Calculated properties

Calculations on CaNiF6 (R-3) (+1.2% biaxial strain in the (11-20) plane) with HSE06 hybrid DFT yield an onset of the high-absorption region (α ≥ 10/μm) of 4.557 eV, a reflectance R at λ = 589 nm of 5.984 %, an index of refraction n for 589 nm light of 1.648, an extinction coefficient at 589 nm of 0.000, an index of refraction n for 193 nm light of 2.111 and an extinction coefficient at 193 nm of 0.005.

Calculations on C20H10N4O2 (P-1) (at 3 GPa) with SG4 yield an electron effective mass of 1.42 m_0.

With DFT (PBEsol), we obtain for rhombohedral Na2TaBiSe6 (R-3) (remark: doubtful) a DOS near E_F (about ±0.2 eV) of 0.564 states/eV per atom.

With DFT (PBEsol), we obtain for tetragonal ZnSc2GeN4 (I-42m) (constrained to the ZnGa2GeN4 lattice) a bulk modulus K of 253 GPa.

Calculations on orthorhombic BaZnMnO4 (Fmm2) with PBEsol+DMFT yield a largest lasting magnetic moment of any d shell in the paramagnetic regime of 2.911 μ_B and a highest instantaneous on-site magnetic moment of the d electrons of 3.119 μ_B.

Calculations on rhombohedral InYPo2 (R-3m) with DFT (PBEsol) yield a bulk modulus K of 33 GPa.

Calculations on monoclinic Ba2CaMgCd2Sb2As2 (Cm) with DFT (PBEsol) (remark: doubtful: the gap is so narrow that the bands may be inverted) yield an electron effective mass of 0.40 m_0.

Calculations on cubic Zr3Rh (Pm-3n) (constrained to the Nb3Rh lattice) with DFT (PBEsol) yield a DOS near E_F (about ±0.2 eV) of 0.972 states/eV per atom, a Hill-averaged shear modulus G_H of 41.32 GPa, a modulus of elasticity (Hill average) of 117.1 GPa, an elastic stiffness coefficient c11 of 355.4 GPa, an elastic stiffness coefficient c12 of 173.2 GPa and an elastic stiffness coefficient c44 of 22.78 GPa.

Calculations on tetragonal Co4Ga (I4/m) (-1.2% equibiaxial strain in (001)) with DFT (PBEsol) yield a DOS near E_F (about ±0.2 eV) of 1.332 states/eV per atom, a spin polarization near the Fermi level of -64.81 %, a largest local spin magnetic moment μ_spin of 1.316 μ_B, a MAE (positive for easy axis) of 0.120 meV atom⁻¹, a magnetocrystalline anisotropy energy per unit volume (positive values favor an easy axis) of 1.791 MJ/m³ and an element-resolved orbital moment for the most magnetic element of 0.068 μ_B.

With DFT (PBEsol), we obtain for tetragonal SnPb2Si13 (P-42m) (+1.2% equibiaxial strain in (001)) a computed electronic band gap of 0.00 eV.

Calculations on orthorhombic CrMnSb2O8 (Cmmm) with PET-OMat-S (machine-learned potential) yield a bulk modulus K of 164 GPa.

With DD-r²SCANH, we obtain for monoclinic C8H8BrNO2 (P2_1) (+2.25% shear deformation between [100] and [010]) a computed minimum direct energy gap of 5.109 eV.

Calculations on orthorhombic SnSb3 (Pmm2) with HSE06 hybrid DFT yield a DOS near E_F (about ±0.2 eV) of 0.398 states/eV per atom and a relative energy E_rel (reference: R-3m structure) of 28.33 meV atom⁻¹.

With DFT (PBEsol), we obtain for Ca2Ni3CuSnSi (P3m1) a DOS near E_F (about ±0.2 eV) of 0.536 states/eV per atom, a Hill-averaged shear modulus G_H of 37.25 GPa, a modulus of elasticity (Hill average) of 95.12 GPa, an elastic stiffness coefficient c11 of 184.8 GPa, an elastic stiffness coefficient c12 of 76.71 GPa and an elastic stiffness coefficient c13 of 21.47 GPa.

With HSE06 hybrid DFT, we obtain for tetragonal HfMo8 (I4/mmm) a DOS near E_F (about ±0.2 eV) of 0.373 states/eV per atom.

With r2SCAN meta-GGA, we obtain for MgB4 (Pnma) (-1.2% biaxial strain in the (100) plane) an electron effective mass of 0.44 m_0.